Calculated properties

crystal	space group	case	theory	calculated band gap [eV]
RbInP	C2/m	-	HSE	1.11
(111)-oriented CrIr3 surface	Pm-3m	8.7 Å thick layer	r²SCAN	0.00
(110)-oriented Nb8In surface	I4/mmm	6.9 Å thick layer	HSE	0.00
Zr2Ge	-	(100) thin film, thickness of about 10 Å, with substitution of the outermost Zr by Sc	r²SCAN	0.00